Calculated properties

KAs2Te in P21/m was studied in r²SCAN+rVV10, where its mean atomic volume equals 31.7 Å³ per atom.

Within r²SCAN, ScTiCu4 in F-43m is found to have a mean atomic volume of 14.2 Å³ per atom.

Se3Br2 in C2/m was studied in r²SCAN+D4, where its net magnetization equals 0.00 Bohr magnetons per atom.

VCo in Pm-3m was studied in r²SCAN, where its ρ equals 7.57 g/cm^3, its crystal binding energy relative to isolated atoms equals 4.85 eV/atom and its Fermi-level density of states equals 0.425 per eV per atom.

Within HSE06, guyanaite (chromium oxyhydroxide) in Pmn21 is found to have a theoretical electronic band gap of 4.36 eV. Experiment gives CrO(OH) (phase not stated) an optical gap of 3.0 eV (n-type inner layer of passive film on Cr, pH 8.5 buffer, photocurrent spectroscopy).

Lu2Ni2Al in Immm was studied in r²SCAN, where its formation energy from the elements equals -0.58 eV/atom.

Ta5Ge4 in I4/m was studied in r²SCAN, where its net magnetization equals 0.00 Bohr magnetons per atom.

Within r²SCAN+U, AgCrO4 in C2/c is found to have a ρ of 3.82 g/cm^3 and a decomposition energy (negative if stable) of 66 meV per atom.